{"compound": "triclinic Hg₂Zn₃CdS₂Se₄", "space_group": "P1", "method": "PET-OMat-S+D3(BJ) (machine-learned potential)", "heat of formation [eV per atom]": -0.5}
{"compound": "tetragonal ordered Zr₃In₀.₇₅Ga₀.₂₅", "space_group": "P4/mmm", "system": "neutral vacancy on the In sublattice (site 2 of 2), 32-atom supercell", "method": "mBEEF", "N(E) within ~0.4 eV of EF [states/eV per atom]": 0.975}